compound	symmetry	theory	energy of formation [eV per atom]
Na₃NpSn₂Te₆	C2/m, No. 12	r2SCAN+rVV10	-0.8
C11H17FN8O3	P-1	r2SCAN+rVV10	-0.4